Calculated properties

According to HSE06 on r2SCAN geometries, a Zn atom (bonded to 4 O; 3.34 Å from the defect) at an O vacancy holding one H (charge +1; as H on metal; the missing O was bonded to 3 In and 1 Zn; nearest metals Zn at 1.8 Å, In at 2.2 Å, In at 2.3 Å, In at 2.5 Å and Zn at 3.0 Å) in InGaZnO4 in the amorphous state (remark: such values missed their lab check; a learned potential made the glass) has a ⁶⁷Zn NMR quadrupolar coupling parameter C_Q of -14.0 MHz.